When P4/mmm CoPt(101) on P63/mmc Nb2AlC(0001) is calculated with r²SCAN+rVV10, the work of separation is 5.16 J/m², the shortest distance across is 2.50 Å and the contact potential is 0.25 eV. When the AlF3(01−12) (rhombohedral trifluoride type)–Ni(111) interface is calculated with r²SCAN+rVV10 with HSE06 band edges, the electron barrier is 2.25 eV. When PdSe2(001) on Sc2O2S(0001) is calculated with r²SCAN+rVV10 with HSE06 band edges, the valence offset (film less substrate) is 0.63 eV. When crystalline Pt3Al on a ZrO2 substrate, interfacial oxygen 2 nm⁻² is calculated with r²SCAN with HSE06 band edges (remark: a learned potential made the glass; doubtful), the hole barrier is 2.733 eV. We ran r²SCAN+rVV10 on the GaPO4(01−12) (berlinite type)–Au(111) interface (remark: this method failed a lab check: a work of adhesion's change between two substrates) and found that its work of separation is 0.36 J/m², its work of adhesion (at most twice the metal's surface energy) is 0.36 J/m² and its contact angle is 135 degrees. We ran r²SCAN+rVV10 on Im-3m Nb(100) on P21 HfZrO4(001) [ferroelectric hafnia (100)] (remark: this method failed a lab check: work of separation) and found that its work of separation is 2.41 J/m². When SrTiO3(100) on GaSb(100) is calculated with r²SCAN+rVV10 with HSE06 band edges, the valence offset (film less substrate) is -3.43 eV and the conduction offset (film less substrate) is -0.71 eV. When a Sc0.8Ta0.2O1.7/GaN gate stack is calculated with r²SCAN with hybrid band edges (remark: a learned potential made the glass), the hole barrier is 0.957 eV. When the InGaP2(100) [zincblende (110)]/CdO(100) interface is calculated with r²SCAN+rVV10, the work of separation is 0.82 J/m², the shortest distance across is 2.20 Å and the interface dipole is 1.11 eV. We ran HSE06 on Si substituting for Ga at the Pd(001)/GaN(0001) interface (areal density 1.42 × 10¹⁴ cm⁻²) (remark: the cell has a built-in field; a lone dopant may differ; an idealized interface; the same calculation in r2SCAN failed its lab check on Si and Ge) and found that its electron barrier is 1.13 eV and its hole barrier is 2.06 eV. When F-43m InP(100) on P-4m2 AlGaAs2(001) [zincblende (100)], fit 4 is calculated with r²SCAN+rVV10 (remark: not checked against measurements), the valence offset (film less substrate) is -0.17 eV and the conduction offset (film less substrate) is -0.49 eV. When the Mg2SiO4(100) (olivine type)–Pt(111) interface is calculated with r²SCAN+rVV10 with HSE06 band edges, the electron barrier is 4.12 eV. When the InAlAs2(110)/TaB interface is calculated with r2SCAN, the interface energy is 2.29 J/m². When the NbAs(103)/CaF2(111) interface is calculated with r²SCAN+rVV10, the shortest distance across is 2.10 Å and the interface dipole is 1.27 eV. When the AlInP2(100) [zincblende (110)]/Ga2AsP(100) [zincblende (110)] interface is calculated with r²SCAN+rVV10, the work of separation is 2.16 J/m², the shortest distance across is 2.34 Å and the interface dipole is 0.00 eV. When the Ge(100)/YIr2 interface is calculated with r2SCAN, the interface energy is 0.37 J/m². When the F-terminated diamond(111)/Sc5Si3 interface is calculated with r²SCAN with HSE06 band edges (remark: this method failed its lab check), the electron barrier is 0.35 eV and the hole barrier is 4.95 eV. When the diamond(110)/NiSb interface is calculated with r²SCAN with HSE06 band edges (remark: this method failed its lab check), the electron barrier is 4.14 eV and the hole barrier is 1.16 eV. We ran r²SCAN+rVV10 on P42/mnm SnO2(100) on Pnma Ca2Sn(100) and found that its work of separation is 2.71 J/m², its shortest distance across is 2.10 Å and its interface dipole is 3.76 eV. We ran r2SCAN on an a-SiO2/largely crystalline HfO2 stack with a dipole layer of ZrO_x (remark: a learned potential made the glass) and found that its threshold shift is -0.075 V, its added thickness is 2.631 Å and its energy per cation from its crystalline oxide is 0.368 eV. When the LaGaO3(110)/Nb2O5(100) interface is calculated with r²SCAN+rVV10, the work of separation is 1.61 J/m², the shortest distance across is 2.11 Å and the interface dipole is -2.12 eV. We ran r²SCAN+rVV10 on P-3m1 CaZn2As2(10-11) on Fm-3m NaCl(100) and found that its work of separation is 0.39 J/m², its shortest distance across is 2.69 Å and its interface dipole is 0.60 eV. We ran r²SCAN+rVV10 on the ZrB12(110)/Ba2TiO4(10-1) interface (remark: this method failed a lab check: work of separation) and found that its work of separation is 2.07 J/m². We ran r2SCAN on the SiGe(110)/Ta2Ni interface and found that its interface energy is 0.49 J/m².